{"compound": "Ga₄Y", "space_group": "P2₁/m, monoclinic", "method": "r²SCAN", "nearest neighbours (Ga–Ga) [Å]": 2.39, "nearest neighbours (Y–Ga) [Å]": 3.08}
{"compound": "F₅Li₂NbO", "space_group": "C2, monoclinic", "method": "r²SCAN", "formation energy [eV/atom]": -3.23}